Ba2SeSO6 in Pm; PBEsol; incompressibility: 52 GPa
LiPSe$_{2}$ in Cc; PBE; incompressibility: 19 GPa
In$_{2}$Al$_{2}$P$_{3}$As in Cmm2; PBE+D3(BJ)-ATM; incompressibility: 73 GPa
ordered W$_{0.5}$Mo$_{0.5}$Si$_{2}$ in Cmmm; PBEsol; incompressibility: 226 GPa
Ge3Si3P4As2 in Cm; SevenNet-0+D3(BJ) (machine-learned potential); incompressibility: 45 GPa
ordered TiGa$_{0.5}$Al$_{0.5}$ in Pmmm; PBE; incompressibility: 117 GPa
GaAlSe$_{3}$ in Cc; PBE; incompressibility: 28 GPa
PbSnI6 in R3; PBE+D3; incompressibility: 11 GPa